DFT (r2SCAN) predicts that OsCa$_2$Na$_3$O$_6$ (C2/m) has an electron effective mass in a direction tilted 5 degrees from the a axis of 6.4 mₑ, a b-axis electron effective mass of 13 mₑ and an electron effective mass at 5° from the normal to the ab plane of 22 mₑ.
DFT (r2SCAN) gives AlFeSm$_3$S$_7$ (P6$_3$) a c-axis electron effective mass of 1.9 mₑ.
r²SCAN+rVV10 gives MgCaK$_2$P$_2$ (Ibam) a c-axis electron effective mass of 0.26 mₑ, an effective mass of electrons along the crystallographic a axis of 0.28 mₑ and a b-axis electron effective mass of 0.38 mₑ.
DFT (r2SCAN) gives Hf$_2$CoSrN$_4$ (Cmcm) an effective mass of electrons along the crystallographic a axis of 0.48 mₑ, a b-axis electron effective mass of 1.8 mₑ and a c-axis electron effective mass of 3.4 mₑ.
r²SCAN+rVV10 predicts that C$_6$H$_6$N$_4$ (P2$_1$/c) has a b-axis electron effective mass of 2.0 mₑ, an electron effective mass at 7° from the normal to the ab plane of 2.1 mₑ and an electron effective mass in a direction tilted 7 degrees from the a axis of 5.6 mₑ.
r²SCAN+U predicts that MnSiO3 (P21/c) has an electron effective mass at 20° from the c axis of 0.44 mₑ, a b-axis electron effective mass of 0.46 mₑ and an electron effective mass m* along a direction tilted 20° from the reciprocal axis a* of 0.48 mₑ.
r²SCAN+rVV10 gives MoTeS (R3m) an in-plane electron effective mass m*$_{ab}$ of 0.71 mₑ and a c-axis electron effective mass of 0.64 mₑ.
DFT (r2SCAN) predicts that KCs$_3$As$_2$O$_5$ (Cm) has an electron effective mass m* along a direction tilted 11° from the reciprocal axis a* of 0.63 mₑ, a b-axis electron effective mass of 1.1 mₑ and an electron effective mass at 11° from the c axis of 5.1 mₑ.